Simulation summary

| Compound | Symmetry | Case | Functional | Remark | Surface energy per unit area [J m⁻²] |
|---|---|---|---|---|---|
| C4CoSc3 | Immm, No. 71 | (010)-oriented surface, 4.3 Å slab | GGA-PBE | doubtful: it includes the strain energy of another functional's geometry | 2.1 |